Simulation summary

OH-terminated α-cristobalite SiO2(101), 4.9 single SiOH/nm², reaction O-WCl4* + BEt3 → O-WEtCl3* + BEt2Cl (ligand swap with a co-reactant; following O-H* + WCl5 → O-WCl4* + HCl; the grafted W is bonded to one O and one OH of the surface), 1.63 nm² cell by r2SCAN+rVV10 (remark: the reference surface relaxed to a lower form) → ZPE(TS) − ZPE(adsorbed state) -0.05 eV, zero-point energy correction to the transition-state energy relative to the separated reactants -0.05 eV, zero-point correction to E_ads before reaction 0.00 eV, zero-point vibrational energy (ZPVE) correction to the reaction energy between separated reactants and separated products -0.03 eV